crystal  case  functional  remark  ΔE_rxn for the ligand-uptake step [eV]
AlN(0001) with F:Al(top) = 3:4  reaction Al* + F* + HCOOH(g) → Al(HCOO)* + HF(g) at a top Al atom (originally bonded to 3 N and 3 F), in-plane supercell area: 1.33 nm2  rev-vdW-DF2//r2SCAN+rVV10  not checked against measurements; the polar slab has an unscreened field  -1.31
α-phase PdCl₂(110)  reaction Pd* + Cl* + H2(g) → PdH* + HCl(g) at a top Pd atom (originally bonded to 4 Cl), in-plane supercell area: 1.55 nm2  RPBE//r2SCAN+rVV10  not checked against measurements  0.26